DFT results

monoclinic CoCaCs2O4 (space group P2_1/m, no. 11) by PBEsol, on the structure from r²SCAN+U, of the electrons alone, at long wavelengths → refractive index in PBEsol 2.110, birefringence in PBEsol 0.240